DFT results

Ga4La2Pt5 in No. 69 by r2SCAN meta-GGA → electrons per atom (filled shells, Ga 4s) 1.2, band centre from the Fermi level (filled shells, Ga 4s) -7.27 eV, electrons per atom (filled shells, Ga 4p) 2.2, band centre from the Fermi level (filled shells, Ga 4p) -3.76 eV
La4Ir2Au5 in P2/m by r2SCAN meta-GGA → colour CIELAB (L*) 75, colour CIELAB (a*) 3, colour CIELAB (b*) 1, colour CIELAB (C*) 3
CCo2GaY in No. 63 by r2SCAN meta-GGA → bulk modulus 140 GPa
Pt5Sc6Sn in No. 10 by r2SCAN meta-GGA → states at the Fermi level per eV per atom of its element (Sc 3d) 0.54, states at the Fermi level per eV per atom of its element (Pt 5d) 0.22, states at the Fermi level per eV per atom of its element (Sn 5s) 0.043, states at the Fermi level per eV per atom of its element (Sn 5p) 0.31